compound  system  method  remark  stable charge q for EV ≤ EF ≤ EC of Si [e]
regular Si atom (as a self-trapping site) near the interface of nitrided SiO2 on Si(001)  1.3 Å into the amorphous SiO2 from interface 1, at a site bonded to 2 N + 2 O  HISS  one site in one model; shallow levels aren't counted  0.00
O vacancy with added 2 H near the interface of Al-doped HfO2/SiO2 on Si(001)  0.5 Å into the amorphous SiO2 from interface 2, the first interface of SiO2 with HfO2  r2SCAN  one site in one model; shallow levels aren't counted  0.00